Formula & Symmetry & Theory & Remark & Result \\
\hline
Ta2Nb2W5 & Immm & r²SCAN & - & mean interatomic distance between tantalum and its 14 nearest neighbouring atoms 2.988 Å \\
Ca2FePbO6 & P21/c & HLE16 & not the ground state & largest on-site spin moment 3.470 μ_B \\